Simulation summary

compound & space group & system & lab value & theory & remark & surface energy [J/m²] \\
\hline
Ge$_3$LaPt & I4mm & (100) surface plane, 4.5 Å film & - & DFT (PBEsol) & - & 0.94 \\
Fe$_5$Ir & Cmmm & (010) surface plane, 17.3 Å film & - & SevenNet-l3i5 (machine-learned potential) & - & 3.59 \\
Fe$_3$Ni$_2$Pt & P4/mmm & (110) surface plane, 7.3 Å film & - & HSEsol & doubtful: it includes the strain energy of another functional's geometry & 2.38 \\
Au$_6$ScZr$_2$ & C2/m & (100) surface plane, 4.3 Å film & - & MACE-MPA-0 (machine-learned potential) & - & 1.50 \\
S$_3$Sr$_4$ & R$\bar{3}$m & (10$\bar{1}$1) surface plane, 10.9 Å film & - & r2SCAN+SOC & doubtful: it includes the strain energy of another functional's geometry & 0.88 \\
GePtZr & Pnma & (001) surface plane, 11.5 Å film & - & hybrid DFT (HSE06) & doubtful: it includes the strain energy of another functional's geometry & 2.38 \\
F$_8$NiPd$_2$ & C2/m & (100) surface plane, 8.9 Å film & - & WC & not the ground state; doubtful: it includes the strain energy of another functional's geometry & 0.84 \\
Pd$_2$Pt$_8$Rh & C2/m & (001) surface plane, 5.9 Å film & - & hybrid DFT (HSE06) & doubtful: it includes the strain energy of another functional's geometry & 1.80 \\
Ca2AlTaO6 & P21/c & (010) surface, 10.8 Å film & - & hybrid DFT (HSE06) & - & 1.50 \\
MoSiZr & Pnma & (001) surface plane, 12.3 Å film & - & optB88-vdW & doubtful: it includes the strain energy of another functional's geometry & 2.51 \\
BrCs$_2$Hg & Cmcm & (001) surface plane, 10.3 Å film & - & HSE12s & doubtful: it includes the strain energy of another functional's geometry & 0.14 \\
ZrTe2 & C2/m & (010) surface, 3.9 Å film & - & vdW-DF3-opt1 & doubtful: it includes the strain energy of another functional's geometry & 0.63 \\
gamma-As$_2$Rh$_2$Sr & - & (100) surface plane, 4.0 Å film & - & DFT (r2SCAN) & - & 1.02 \\
AgLa$_2$NiZn & P2$_1$/m & (010) surface plane, 6.7 Å film & - & hybrid DFT (HSE06) & doubtful: it includes the strain energy of another functional's geometry & 0.95 \\
Ni$_2$Si$_2$Y$_3$ & Immm & (100) surface plane, 4.0 Å film & - & DFT (PBEsol) & - & 1.59 \\
AuCu & I4$_1$/amd & (110) surface plane, 12.0 Å film & - & DFT (PBEsol) & - & 1.47 \\
lutetium oxyselenide & P6$_3$/mmc & (11$\bar{2}$0) surface plane, 3.7 Å film & - & r2SCAN+D3(BJ) & - & 1.19 \\
HfIrMoZr & F$\bar{4}$3m & (110) surface plane, 4.6 Å film & - & r2SCAN+SOC & doubtful: it includes the strain energy of another functional's geometry & 2.25 \\
Co & P6/mmm & (0001) surface, 8.8 Å film & Co (phase not stated): mean surface energy 2.282 J/m² (high temperature, printed temperature unit doubtful) & hybrid DFT (HSE06) & doubtful: it includes the strain energy of another functional's geometry & 1.35 \\
TiTaW4 & Cmmm & (100) surface, 8.9 Å film & - & PET-OMAD-S (machine-learned potential) & - & 3.06 \\
Hg$_2$MgTe$_5$Zn$_2$ & I$\bar{4}$m2 & (100) surface plane, 8.9 Å film & - & DFT (r2SCAN) & - & 0.24 \\
La3AgAl3Ge2 & P-62m & (10-10) surface, 6.3 Å film & - & DFT (PBEsol) & - & 1.07 \\
AgPdSr$_2$ & P2$_1$/m & (010) surface plane, 9.2 Å film & - & DFT (r2SCAN) & - & 0.67 \\
mercuric sulfide & P4$_2$/mnm & (101) surface plane, 14.4 Å film & - & DFT-LDA & doubtful: it includes the strain energy of another functional's geometry & 0.44 \\